{"formula": "orthorhombic Fe2OF3", "sg": "#74", "xc": "r2SCAN+U", "number of electrons in occupied 3d states per Fe atom": 5.9, "VBM-referenced center of mass of the occupied Fe 3d partial DOS [eV]": -5.34, "number of electrons in occupied 2p states per O atom": 5.2, "VBM-referenced center of mass of the occupied O 2p partial DOS [eV]": -3.77, "number of electrons in occupied 2p states per F atom": 5.7, "VBM-referenced center of mass of the occupied F 2p partial DOS [eV]": -5.87}